DFT results

Within DFT (PBEsol), the ordered YGa₁.₅Al₁.₅ (0001) surface (R3̄m) (9.3 Å slab) is found to have an electron work function of 3.76 eV.
the Fe₂PdNi₆ (001) surface (C2/m) (7.1 Å slab) was studied in r2SCAN meta-GGA, where its electron work function equals 4.33 eV.
The (100) surface of TiNbSi4 (C2/m) (6.8 Å film) was studied in r²SCAN+SOC, where its electron work function equals 4.34 eV.
the RhPt (101̄1) surface (R3̄m) (4.7 Å slab) was studied in WC, where its electron work function equals 5.40 eV.
The (11-20) surface of CaYRh4Sn2 (P-6m2) (8.9 Å film) was studied in DFT (PBEsol), where its electron work function equals 4.03 eV.
Within r²SCAN+SOC, the YbZnSn (101̄0) surface (P6₃mc) (11.9 Å slab) (remark: doubtful) is found to have an electron work function of 4.58 eV.
A (110) film of VFeGa (about 10 Å thick, with Al for the outermost Ga) was studied in DFT (PBEsol), where its electron work function equals 4.76 eV.
The (100) surface of Mg2Ir2Si (P4/mbm) (6.1 Å film) was studied in r2SCAN meta-GGA, where its electron work function equals 3.91 eV.